First-principles data

| Crystal | Space group | Theory | Result |
|---|---|---|---|
| Ag3 Ca4 In1 | R-3m | r²SCAN | volume-normalised absorption cross-section of a small spherical particle in water over 400–700 nm 39 μm²/μm³; volume-normalised absorption cross-section of a small spherical particle in water over 700–1350 nm 3.7 μm²/μm³ |
| Ni1 Pt1 Zn2 | P4/mmm | r²SCAN | elastic stiffness constant C11 250 GPa; elastic stiffness constant C12 133 GPa; elastic stiffness constant C13 161 GPa; elastic stiffness constant C33 225 GPa; elastic stiffness constant C44 98.7 GPa; elastic stiffness constant C66 94.1 GPa |